First-principles data

pseudomorphic Pt on bare cubic TaN(100); RPBE (remark: the same calculation in r2SCAN+rVV10 missed its lab check on wetting; depends on the slab's thickness, as the crystal is unstable; a layer relaxed to another structure in this method; includes a change of the substrate itself; a soft, vacancy-free slab, unlike the real crystal); energy change per atom on transferring metal from its unstrained bulk to monolayer 2: 0.44 eV